With GW (G0W0 from PBE), we obtain for AgBiF$_4$ (Cmmm, no. 65) a calculated band gap of 4.05 eV.
With revTPSS, we obtain for Ruddlesden-Popper Sr2ZrO4 (I4/mmm) (+1.6% biaxial strain in the (001) plane) a calculated band gap of 3.11 eV.
With HSE06@PBE, we obtain for beta-Hg2MoO4 (P21/c) a calculated band gap of 2.90 eV.
Calculations on YGaAl$_2$N$_4$ (Cm, no. 8) with HSE06@PBE yield a calculated band gap of 3.37 eV.
With AM05, we obtain for GeSi$_7$ (Pm, no. 6) a calculated band gap of 0.26 eV.
In experiments on unstrained ZnTe (sphalerite, F-43m), the band gap is 2.2 eV. With GW (G0W0 from PBE), we obtain for ZnTe (F-43m) (-1% biaxial strain in the (001) plane) a calculated band gap of 1.98 eV.
Calculations on TiAgAl (P3m1, no. 156) with HSE03 (remark: doubtful: the step to a band edge, which was taken from another method's bands, may not hold here) yield a calculated band gap of 0.00 eV.
Calculations on an isolated sheet of MoTe$_2$ (+0.75% in-plane uniaxial strain perpendicular to the shortest lattice vector) with GGA-PBEsol yield a calculated band gap of 0.00 eV.
When CuAlTe2 (I-42d) is measured, the band gap is 2.06 eV. With B3PW91, we obtain for CuAlTe$_2$ (P3m1, no. 156) a calculated band gap of 0.00 eV.
With PBE+D3(BJ), we obtain for SnPtS$_2$Se$_2$ (P3m1, no. 156) (+2.25% shear deformation between [11$\bar{2}$0] and [0001]) a calculated band gap of 0.00 eV.
Experiment gives unstrained Zn2SiO4 (willemite, R-3) a band gap of 5.4 eV. With GGA-PBE, we obtain for Zn2SiO4 (I-42d) (+1.5% biaxial strain in the (001) plane) a calculated band gap of 2.56 eV.
Calculations on MoNbS$_4$ (P$\bar{6}$m2, no. 187) ((0001)-plane biaxial strain: +1.2%) with PBE+D3(BJ) yield a calculated band gap of 0.00 eV.
Calculations on In2SeS (Cm) with HSE06@PBE yield a calculated band gap of 1.29 eV.
Calculations on ZrNbN$_2$ (P$\bar{6}$m2, no. 187) (+1% biaxial strain in (0001), no Poisson relaxation) with GGA-PBEsol yield a calculated band gap of 0.00 eV.
Calculations on KLiNb$_2$O$_6$ (R3, no. 146) ((0001)-plane biaxial strain: -3%) with r2SCAN meta-GGA yield a calculated band gap of 4.50 eV.
Calculations on PtSn$_2$ (P$\bar{3}$m1, no. 164) with PBE+D3(BJ) yield a calculated band gap of 0.00 eV.